Simulation summary

antipolar orthorhombic (Pbca) Hf0.5Zr0.5O2 with Y on 3.12% of the cation sites and H on 1.56% of the anion sites, stress-free, one quasi-random Zr16Hf15YO63H cell
functional: HSE06 on r²SCAN+rVV10 geometries
remark: not checked against measurements
offset of the highest occupied level from that of the polar Pca2_1 phase, aligned at the anions: -0.11 eV
ΔE_C relative to the polar Pca21 phase (aligned at the anions): -0.19 eV